Calculations on MgLaRhGe2(1 0 0) (I-4m2, no. 119) (6.2 Å film) with PBEsol yield a N(E) within ~0.2 eV of E_F of 0.727 states/eV per atom.
With HSEsol, we obtain for an antimony-for-silver substitution (Sb_Ag) in Ag3NO3Se (R3c, no. 161) (1 in 12) a calculated largest energy gap near the Fermi level of 1.057 eV and a calculated occupied-unoccupied gap of 1.034 eV.